Calculated properties

trigonal Nb₁₀Si₇ (P-31m, no. 162) / DFT (r2SCAN) / N_4d(EF) of Nb in states/(eV·Nb atom): 0.80 / N_3p(EF) of Si in states/(eV·Si atom): 0.11
triclinic Li₂PbNpCl₈ (P-1, no. 2) / r²SCAN+rVV10 / E_hull: 47 meV atom⁻¹ / cohesive energy Ec: 3.76 eV/atom / crystal density: 3.81 g/cc / E_form (SOC): -1.915 eV/atom